Computed values

| crystal | space group | system | functional | average nearest-neighbour interatomic distance [Å] | average distance from the Ge site to its 6 nearest neighbors [Å] |
|---|---|---|---|---|---|
| Pb4GeSe2Te3 | R3m | on the lattice of Pb4SnSe2Te3 | GGA-PBEsol | 3.092 | 3.027 |